K4AsP3H4 (P1) | HSE06 (remark: doubtful: it includes the strain energy of another functional's geometry) | energy of mixing from KPH and KAsH in the P1 structure 3.056 meV/atom
Cs₂F₆Tc (#164) | LDA | density of states within about 0.4 eV of the Fermi level 0.932 states/eV per atom
Cd₃Mg₂Se₂Te₃ (010) (#8), 6.7 Å thick | BEEF-vdW (remark: doubtful: it includes the strain energy of another functional's geometry) | surface energy 0.35 J/m²
CdHg₆S₂SeTe₄ (#8) | Stillinger-Weber (force field) | volume 30.1 Å³ per atom